Calculated properties

We ran DFT-r2SCAN on hexagonal cobalt mononitride (P63mc, No. 186) and found that its density of states N(E) averaged over approximately EF ± 0.2 eV is 0.627 states/eV per atom, its average Fermi velocity is 4.558 10⁵ m/s and its energy difference ΔE with respect to the zincblende phase is 53.66 meV per atom.

We ran vdW-DF-cx on trigonal manganese diselenide (P-3m1, No. 164) and found that its density of states N(E) averaged over approximately EF ± 0.2 eV is 0.521 states/eV per atom, its average Fermi velocity is 3.099 10⁵ m/s, its near-EF spin polarization is 2.69 % and its highest spin moment of any atom is 3.168 μB. When MnSe2 (cubic, Pa-3) is measured, the ordered moment is 5 μB (for Mn, 4.2 K).

When hexagonal LaInGa (P63/mmc, No. 194) (at the lattice parameters of LaHgGa) is calculated with DFT-PBEsol, the density of states N(E) averaged over approximately EF ± 0.2 eV is 0.564 states/eV per atom.

We ran DFT-PBEsol on orthorhombic Nb4Mo3Ru (Pmmm, No. 47) and found that its density of states N(E) averaged over approximately EF ± 0.2 eV is 0.586 states/eV per atom.

We ran DFT-HSE06 on tetragonal Hf5Mn4Cu (P4/mmm, No. 123) (-2.4% strain applied along the [110] axis) and found that its density of states N(E) averaged over approximately EF ± 0.2 eV is 0.552 states/eV per atom, its near-EF spin polarization is -37.84 % and its highest spin moment of any atom is 3.334 μB.

When tetragonal Ir4CuZnGa2 (P4/mmm, No. 123) is calculated with WC, the density of states N(E) averaged over approximately EF ± 0.2 eV is 0.623 states/eV per atom.

We ran DFT-HSE06 on tetragonal TaPdNi2 (P4/mmm, No. 123) (at the lattice parameters of TaFeNi2) and found that its density of states N(E) averaged over approximately EF ± 0.2 eV is 0.585 states/eV per atom, its near-EF spin polarization is 70.96 % and its highest spin moment of any atom is 0.299 μB.

When Al2GaP2As (Immm) (at 10 GPa) is calculated with DFT-PBEsol, the density of states N(E) averaged over approximately EF ± 0.2 eV is 0.387 states/eV per atom.